{"compound": "η-Ti₃N₂", "method": "PET-OMat-S (machine-learned potential)", "bulk modulus [GPa]": 190}
{"compound": "Hf₅Pt₃", "space_group": "P-4m2, No. 115", "method": "HSE", "bulk modulus [GPa]": 166}
{"compound": "Pt₄AgTiCu₄", "space_group": "Pmmm, No. 47", "method": "MACE-MPA-0 (machine-learned potential)", "bulk modulus [GPa]": 160}
{"compound": "B₂Al₂NAs₂P", "space_group": "P1, No. 1", "method": "PET-OMat-S (machine-learned potential)", "bulk modulus [GPa]": 121}
{"compound": "Co₄Ni₂Pt₃", "space_group": "C2/m, No. 12", "method": "GGA-PBEsol", "bulk modulus [GPa]": 248}
{"compound": "CsPbSb", "space_group": "P6₃mc, No. 186", "method": "LDA", "bulk modulus [GPa]": 25}
{"compound": "Ga2Al2PN3", "space_group": "P3m1", "method": "GGA-PBEsol", "bulk modulus [GPa]": 146}
{"compound": "LaY₂Cd", "space_group": "P4/mmm, No. 123", "method": "GGA-PBEsol", "bulk modulus [GPa]": 39}
{"compound": "Cd₄SO₃", "space_group": "P6₃mc, No. 186", "method": "GGA-PBEsol", "bulk modulus [GPa]": 91}
{"compound": "Na4BaAs2", "space_group": "R-3m", "method": "WC", "bulk modulus [GPa]": 28}
{"compound": "CuGe₂As₃", "space_group": "Imm2, No. 44", "method": "PET-MAD-S 1.6 (machine-learned potential)", "bulk modulus [GPa]": 66}
{"compound": "CaMgIn", "space_group": "I4/mmm", "method": "PET-OMat-S (machine-learned potential)", "bulk modulus [GPa]": 32}
{"compound": "MgAs₄", "space_group": "P2₁/c, No. 14", "method": "GGA-PBEsol", "bulk modulus [GPa]": 49}
{"compound": "InSe₃", "space_group": "P1, No. 1", "method": "rVV10", "bulk modulus [GPa]": 22}
{"compound": "MgHf₂Pt₂", "space_group": "Immm, No. 71", "method": "PET-OMat-S (machine-learned potential)", "bulk modulus [GPa]": 146}
{"compound": "GaB₃N₃As", "space_group": "R3m, No. 160", "method": "GGA-PBEsol", "bulk modulus [GPa]": 205}